r2SCAN+rVV10 predicts that RbTlTe5 (Cm) has a CBM effective mass of 0.15 m₀.

r2SCAN predicts that Sr11In3Al4 (No. 225) has a shear modulus of 16.1 GPa, a tensile modulus of 39.9 GPa, a Poisson's ratio σ of 0.24, a crystal density of 3.48 g/cc, a bulk modulus −V(∂P/∂V) of 26.0 GPa and an AU of 0.17.

r2SCAN+rVV10 gives BaSr2SnN (No. 123) a volume magnetization μ0M of 0.033 T and a spin polarization of the density of states at the Fermi level of -18 %.

r2SCAN+rVV10 gives Cs2ThCl8 (No. 12) a first-neighbor distance r(Cl–Cl) of 2.06 Å, a shortest Th–Cl bond length of 2.68 Å and a shortest Cs–Cl bond length of 3.36 Å.